DFT results

crystal	space group	system	method	local magnetic moment of the topmost Pd atoms [μB]
rhombohedral HfPdF6(10-11) surface	R-3, #148	terminated by a half layer of Pd, with F beneath	r2SCAN	0.00